crystal  space group  case  method  remark  substitution energy [eV]
Ga3Al2P3As2  Cm  Ge substituting for Al (next to 1 As and 3 P), 1 in 6  DFT (LDA)  doubtful: it includes the strain energy of another functional's geometry  2.01
Cd2HgSTe2  P3m1  Br substituting for Te (next to 1 Cd and 3 Hg), 1 in 8  PET-OMat-S (machine-learned potential)  -  -0.40
Y5Ir3  P4/ncc  Zr substituting for Y (10-fold site), 1 in 20  DFT-PBE  -  -0.07
Si5C  P3m1  N substituting for C, 1 in 4  DFT-PBE  -  -0.94